| formula | space group | system | theory | result | measured |
|---|---|---|---|---|---|
| wurtzite AlSb | - | - | GLLB-SC | calculated band gap 1.91 eV | AlSb (phase not stated): band gap = 1.6 eV (indirect, conduction minimum at X) |
| CaCuP | #194 | cell parameters taken from SrCuP | PBEsol | density of states within about 0.2 eV of the Fermi level 0.169 states/eV per atom | - |